Task: estimate the PBEsol on HSE06 geometries result for Co on the La site (Co_La) in hexagonal lanthana [P-3m1] (charge +3, spin 5/2, about Cs symmetry, nucleus: La with 7 O at 2.32 to 2.75 Å, 3.4 Å from the atom with the most spin, mean of 2 alike) (remark: a lower, rearranged state exists; not a gapped ground state in this method).
Answer: Voronoi spin population of the atom 0.006 electrons

Task: estimate the r2SCAN-D4//ωB97X-D3(BJ) result for the gas-phase ion-pair formation e⁻ + InCl2(hmds) → InCl(hmds)⁺ + Cl⁻ + e⁻ (hmds: bis(trimethylsilyl)amido) (remark: not checked against measurements).
Answer: thermochemical threshold E_th(0 K) 6.90 eV

Task: estimate the r2SCAN+rVV10 result for the removal of one surface atom as NH3(g) on AlN(0001) (0.75 ML OH and 0.25 ML H2O filling the Al top sites) + 1.0 HF adsorbed per nm² (1.00 nm^2 surface supercell) (remark: not checked against measurements; a rebuilt layer, which a real surface needn't reach; an upper bound; the polar slab has an unscreened field; the starting surface has a lower form).
Answer: lowest removal energy found among the sites, with any ligands supplied by the surface 1.14 eV

Task: estimate the r2SCAN+rVV10 result for a surface Ge atom (bonded to 3 Ge, and to I of the adsorbate; 1.7 Å below the adsorbate-free surface's top heavy atom) beside reacted SiH2I2 (split into H3IO2Si (with H2O2 from the slab, with no bond to the surface), H (on Ge) and I (on Ge)) on Ge(100)-(2×1):H,OH with one of each on every dimer and all OH along the same edge of the row (surface concentration Γ = 0.78 nm⁻²) (remark: other products may be lower).
Answer: shortest Ge–Ge bond 2.45 angstrom, longest Ge-Ge bond distance 2.51 angstrom and Ge–I bond length to the adsorbate 2.59 angstrom